Simulation summary

When an unsupported (101) nanosheet comprising 8 cationic layers of orthorhombic Pca21-HfO2 (polar axis c, with 2 × (O replaced by 2 F) on each face per 36 Å² cell) is calculated with r2SCAN+rVV10 (remark: not checked against measurements; it may have no barrier to the lower form; only metastable), the ECoN in cation layer 7 (numbered from the positive face of the polarization) is 6.7 and the ECoN in cation layer 8 (numbered from the positive face of the polarization) is 5.3.

We ran r2SCAN+rVV10 on a free-standing (101) slab of tetragonal (P42/nmc) Hf0.5Zr0.5O2 with 8 cation layers (indexed on a 3.6 × 3.6 × 5.2 Å cell, Hf and Zr in alternate planes, with 4 × (O replaced by 2 F) on each face per 45 Å² cell) (remark: not checked against measurements; the film left that phase as it relaxed, and what it became depends on the search) and found that its layer-resolved ECoN, cation layer 7 from the higher-E_vac surface is 6.6 and its layer-resolved ECoN, cation layer 8 from the higher-E_vac surface is 6.3.

We ran r2SCAN+rVV10 on a free-standing (111) film of 8 cation layers cut from cubic P-43m ZrO2 (bare, held to its symmetry) (remark: not checked against measurements; keeps its phase only while its symmetry is held) and found that its layer-resolved ECoN, cation layer 7 from the higher-E_vac surface is 7.4 and its layer-resolved ECoN, cation layer 8 from the higher-E_vac surface is 6.4.

When a wurtzite GaN (0001) slab model (space group P63mc, 10 cation layers, no substrate) (bare) is calculated with r2SCAN+rVV10 (remark: not checked against measurements; the relaxation didn't fully converge), the ECoN in cation layer 7 (numbered from the positive face of the polarization) is 4.0, the ECoN in cation layer 8 (numbered from the positive face of the polarization) is 4.0, the ECoN in cation layer 9 (numbered from the positive face of the polarization) is 4.0 and the ECoN in cation layer 10 (numbered from the positive face of the polarization) is 3.8.

We ran r2SCAN+rVV10 on a substrate-free film of 19 cation planes cut parallel to (210) from a halite-type MgO crystal (Fm-3m) (bare) (remark: not checked against measurements) and found that its effective coordination number in cation layer 7 from the surface, averaged over both faces is 6.0, its effective coordination number in cation layer 8 from the surface, averaged over both faces is 6.0, its effective coordination number in cation layer 9 from the surface, averaged over both faces is 6.0 and its effective coordination number in cation layer 10 from the surface, averaged over both faces is 6.0.